Calculated properties

When Ge-site Al in Sr2GeO4 [Fddd] is calculated with r2SCAN with HSE06 band edges, the emission FWHM at room temperature for electron capture in charge state 0 is 0.69 eV.
We ran DFT-HSE06 on a complex of O-site N and Hf-site Al in monoclinic HfO2 (remark: Al_Hf–N_O(+4) has rearranged away from the named sites; shallow levels aren't counted) and found that its most positive stable charge state is 4 e.
When the (1 1 0) surface plane of Mn5Fe3 intermetallic [Cmmm] (outermost layer 2 Mn, subsurface Mn) is calculated with DFT-r2SCAN, the vacuum work function is 3.90 eV.
We ran DFT-HSE06 on the (1 0 0) surface plane of Sc2WO6 (scandium tungsten oxide) [P4_2/mnm] (outermost layer O, subsurface 2 O, from the bulk band edges) and found that its ionization potential (IP) is 8.64 eV.
When a random substitutional alloy of HgxV1−xSe (x = 0.933) [F-43m] is calculated with r2SCAN+rVV10, the average sphere-integrated spin moment magnitude per V atom is 2.10 μB.
When Ca2PoI2 [P-3m1] is calculated with r2SCAN+rVV10, the depth of the monolayer conduction band minimum below the vacuum level is 3.17 eV, the monolayer thickness excluding van der Waals radii is 7.29 angstrom, the monolayer strain on release from the crystal is 0.0 %, the stacking period per layer in the parent crystal is 10.71 angstrom and the shortest distance between atoms in adjacent layers is 4.32 angstrom.
When O-site N in ilmenite-type ZnTiO3 [R-3] is calculated with r2SCAN with HSE06 band edges (remark: further charges may be stable), the N_unpaired (q = +3) is 0.00, the N_unpaired (q = 0) is 1 and the N_unpaired (q = -1) is 0.00.
When the (110) surface of CuFeSe2 [P-42m] (ending in half a plane of FeSe over CuSe, from the bulk band edges) is calculated with DFT-HSE06, the ionization potential (IP) is 5.96 eV.